Computed values

1. hexagonal MoSi2N4 (space group P63/mmc): hybrid DFT (HSE06) calculated direct band gap 2.60 eV, calculated band gap in the presence of spin-orbit coupling 2.24 eV; vs measured: MoSi2N4 (P-6m2): band gap = 1.94 eV (film, 2D layer grown by CVD)
2. rhombohedral RbRhS2 (space group R-3m): hybrid DFT (HSE06) calculated direct band gap 2.38 eV, calculated band gap in the presence of spin-orbit coupling 2.19 eV